HSE06, of the electrons alone, at long wavelengths gives Bi2GaO6Sc in R3, No. 146 a birefringence δ of 0.052 and a refractive index of 2.240.
r²SCAN, of the electrons alone, at long wavelengths predicts that ScC2N3Te in Pmma has a birefringence δ of 0.461 and a refractive index of 2.207.
r²SCAN, of the electrons alone, at long wavelengths gives BBr4Na in I41/a, No. 88 a birefringence δ of 0.010 and a refractive index of 1.723.
r²SCAN, of the electrons alone, at long wavelengths gives CsBi2ClF6 in Pnnm a birefringence δ of 0.163 and a refractive index of 1.753.
r²SCAN, of the electrons alone, at long wavelengths predicts that K3Be2F7 in P21/c has a birefringence δ of 0.005 and a refractive index of 1.342.
r²SCAN, of the electrons alone, at long wavelengths predicts that As2BaCdSn in Cmc21, No. 36 has a birefringence δ of 0.233 and a refractive index of 3.380.
HSE06, of the electrons alone, at long wavelengths predicts that monoclinic LiO2Y in P21/c, No. 14 has a birefringence δ of 0.026 and a refractive index of 1.808.
r²SCAN, of the electrons alone, at long wavelengths predicts that NNbO in I41md, No. 109 has a birefringence δ of 0.113 and a refractive index of 2.831.
r²SCAN, of the electrons alone gives TlIF in C2/m a birefringence δ of 0.484 and a refractive index of 2.090.
r²SCAN, of the electrons alone, at long wavelengths gives S6Sn2Zr in C2/m, No. 12 a birefringence δ of 0.684 and a refractive index of 2.713.
r²SCAN, of the electrons alone, at long wavelengths predicts that Tl2ZnGeTe4 in I-42m has a birefringence δ of 0.149 and a refractive index of 3.551.
r²SCAN, of the electrons alone, at long wavelengths predicts that AuK3Te2 in R-3c, No. 167 has a birefringence δ of 0.512 and a refractive index of 1.988.
r²SCAN, of the electrons alone predicts that Cl6Ra2Sr in P-62m, No. 189 has a birefringence δ of 0.024 and a refractive index of 1.762.
r²SCAN, of the electrons alone, at long wavelengths gives Br3LiRa in R-3c, No. 167 a birefringence δ of 0.007 and a refractive index of 1.868.
r²SCAN, of the electrons alone, at long wavelengths gives AsO4Sb in P21/m, No. 11 a birefringence δ of 0.263 and a refractive index of 1.967.
r²SCAN, of the electrons alone predicts that C2N4Th in I4/mmm, No. 139 has a birefringence δ of 0.728 and a refractive index of 2.160.